First-principles data

Task: estimate the r2SCAN+rVV10 result for a rhombohedral Nb₂Sr₃O₈(011̄5) slab (R3̄, #148).
Answer: E_vac − E_VBM 6.72 eV

Task: estimate the r2SCAN with spin-orbit coupling result for rhombohedral InBi₃Se₆ (R3m, #160).
Answer: CB-edge spin splitting Δ_c from r2SCAN 147 meV, linear-in-k spin-splitting parameter of the conduction band edge from r²SCAN 2.36 eV Å, Rashba character of the spin texture around the conduction band minimum in r²SCAN 100 %, single-axis share of the spin texture at the conduction band minimum in r²SCAN 50 %, overall single-axis fraction of the CBM spin texture (r2SCAN) 50 % and valley splitting energy at the top of the valence band with the r2SCAN meta-GGA 0.000 meV

Q: What does r2SCAN+rVV10 give for 3R-tantalum disulfide (R3m, #160)?
A: The mass per unit volume is 6.90 g/cm³, the energy relative to competing phases is -11 meV atom⁻¹ and the DOS at the Fermi level is 0.59 per eV per atom.
In the lab, TaS2 (β, hexagonal) shows a density of 7.05 g/cm³.

Task: estimate the r2SCAN+rVV10 result for tetragonal TiCaN₂ (P4/nmm, #129).
Answer: ΔE_f -1.70 eV per atom

Task: estimate the r2SCAN result for Cs2Mg5Ga3 (I4/mmm).
Answer: average volume per atom 29.3 Å³/atom

Q: What does HSE06 give for trigonal Mg₄Sb₂O₉ (P3̄c1, #165)?
A: The magnetic moment per atom is 0.00 μB per atom.

Task: estimate the derived from AMSET without the carriers' screening of phonons (r2SCAN's bands fitted to HSE06's, with spin-orbit coupling), and from the phonons' Boltzmann equation (r2SCAN+rVV10) result for cubic AlIn₇P₈ (F4̄3m, #216).
Answer: n-type zT_max at 900 K with κ_lat extrapolated from 300 K 0.11

Task: estimate the HSE06 result for monoclinic Ga₂Ca₃N₄ (C2/c, #15).
Answer: assured DOS mass m_d* for holes from HSE06 0.89 m₀